Simulation summary

- amorphous SiO2 surface carrying 4.1 × 10¹⁴ OH/cm², band of the Si-Cl stretch of Cl bonded to Si (one mode per cell) at the reacting site after the step O-H* + SiMe3Cl → O-SiMe2Cl* + CH4, 1.5 nm² cell: DFT (PBEsol) (remark: not checked against measurements; one small patch, and a learned potential made the glass; the product may have lower forms; less sure, as it couples to atoms that were held) absolute IR intensity A per cell (E-field perpendicular to the surface) 1.1 km/mol
- (001) facet of monoclinic HfO2 hydroxylated to 7.6 bridging OH sites per nm², band of the Hf-Cl stretch of Cl bonded to Hf (mixed with the Hf-O stretch of OH bonded to two Hf; one mode per cell) at the reacting site before the step O-H* + (O)2HfCl2* → (O)3HfCl* + HCl (earlier: HfCl4 binds at O-H and loses Cl as HCl, then the grafted group loses Cl as HCl to another O-H; one surface proton had also moved), 1.1 nm² cell: rev-vdW-DF2 (remark: such values missed their lab check in r2SCAN+rVV10; less sure, as it couples to atoms that were held) harmonic frequency ω 361 cm-1
- alpha-Al2O3 [#167], Re_Al center, charge +1, spin 3/2, about C3 symmetry, nucleus: Al with 6 O at 1.82 to 2.01 Å, 2.87 Å from the atom with the most spin, mean of 3 alike: PBEsol on HSE06 geometries ²⁷Al nuclear quadrupole coupling constant (NQCC) -2.61 MHz, N↑ − N↓ in the atom's Voronoi cell 0.006 electrons
- diamond cubic Si, nearest-neighbor Sn_Si–Se_Si pair, charge +1, spin 1/2, about C3v symmetry: HSE06 hybrid DFT (remark: probably depends on the cell's size) summed spin population Σρ(Se) 0.03 electrons, summed spin population Σρ(Si) 0.91 electrons, summed spin population Σρ(Sn) 0.06 electrons